Crystal, Space group, Case, Theory, Result
BaCa2Mg, P4mm, "(110) surface, 8.7 Å film", r2SCAN, nearest-neighbor distance averaged over all atoms 3.538 Å; distance between the top and bottom atomic planes of the slab 6.424 Å; smallest interatomic separation 3.278 Å
tetragonal Ag3Cu, "P4/nmm, no. 129", "(100) surface, 4.3 Å thick", r2SCAN, nearest-neighbor distance averaged over all atoms 2.653 Å; distance between the top and bottom atomic planes of the slab 2.966 Å; smallest interatomic separation 2.403 Å
monoclinic Sr3In4Ge2, "C2/m, no. 12", "(110) surface, 4.3 Å thick", r2SCAN, nearest-neighbor distance averaged over all atoms 2.805 Å; distance between the top and bottom atomic planes of the slab 2.997 Å; smallest interatomic separation 2.634 Å
tetragonal CaNiSi3, "I4mm, no. 107", "(100) surface, 4.0 Å thick", r2SCAN, nearest-neighbor distance averaged over all atoms 2.441 Å; distance between the top and bottom atomic planes of the slab 2.224 Å; smallest interatomic separation 2.266 Å
BaCaPt2Ga2, P-3m1, "(11-20) surface, 6.6 Å film", r2SCAN, nearest-neighbor distance averaged over all atoms 2.700 Å; distance between the top and bottom atomic planes of the slab 4.497 Å; smallest interatomic separation 2.483 Å
hexagonal Sc6RuGe2, "P-62m, no. 189", "(10-10) surface, 12.5 Å thick", r2SCAN, nearest-neighbor distance averaged over all atoms 2.752 Å; distance between the top and bottom atomic planes of the slab 10.96 Å; smallest interatomic separation 2.669 Å
cubic TiCoNiGa, "F-43m, no. 216", "(110) surface, 6.1 Å thick", PBEsol, nearest-neighbor distance averaged over all atoms 2.420 Å; distance between the top and bottom atomic planes of the slab 4.280 Å; smallest interatomic separation 2.332 Å
monoclinic Pb4AsI5, "C2/m, no. 12", "(010) surface, 8.9 Å thick", HSE06, nearest-neighbor distance averaged over all atoms 2.972 Å; distance between the top and bottom atomic planes of the slab 7.434 Å; smallest interatomic separation 2.830 Å
Sr6Pt2Au, P-31m, "(10-10) surface, 12.9 Å film", r2SCAN, nearest-neighbor distance averaged over all atoms 2.973 Å; distance between the top and bottom atomic planes of the slab 10.74 Å; smallest interatomic separation 2.915 Å
orthorhombic AgCuF3, "Pnma, no. 62", "(001) surface, 11.0 Å thick", PBEsol, nearest-neighbor distance averaged over all atoms 1.999 Å; distance between the top and bottom atomic planes of the slab 10.15 Å; smallest interatomic separation 1.841 Å
monoclinic PdSnSe4, "C2/m, no. 12", "atomically thin sheet, thickness of 4 layers", HSE06+D3, nearest-neighbor distance averaged over all atoms 2.536 Å; out-of-plane distance between the outermost atoms 20.14 Å; mean interlayer distance 5.721 Å
monoclinic In6GaSn2, "C2/m, no. 12", "(100) surface, 18.6 Å thick", PBEsol, nearest-neighbor distance averaged over all atoms 3.098 Å; distance between the top and bottom atomic planes of the slab 16.57 Å; smallest interatomic separation 2.932 Å
tetragonal MgHf4Zn, "P4/mmm, no. 123", "(110) surface, 8.9 Å thick", r2SCAN, nearest-neighbor distance averaged over all atoms 2.909 Å; distance between the top and bottom atomic planes of the slab 7.346 Å; smallest interatomic separation 2.805 Å
Au3Ag5, I-4m2, "(100) surface, 8.1 Å film", r2SCAN, nearest-neighbor distance averaged over all atoms 2.851 Å; distance between the top and bottom atomic planes of the slab 6.232 Å; smallest interatomic separation 2.837 Å
La5P4As, -, "film with its surfaces parallel to the (001) planes, film thickness ~11 Å, {110}-oriented with respect to the parent cubic axes, Ce in place of the outermost La", PBEsol, nearest-neighbor distance averaged over all atoms 2.878 Å; out-of-plane distance between the outermost atoms 8.321 Å; separation between a replacement atom and the closest atom in the rest of the thin film 2.797 Å
La3PdZn, -, "film with its surfaces parallel to the (110) planes, approximately 10 Å thick, indexed in the ordered unit cell, with Y on the outermost La sites", PBEsol, nearest-neighbor distance averaged over all atoms 2.818 Å; out-of-plane distance between the outermost atoms 8.675 Å; separation between a replacement atom and the closest atom in the rest of the thin film 2.820 Å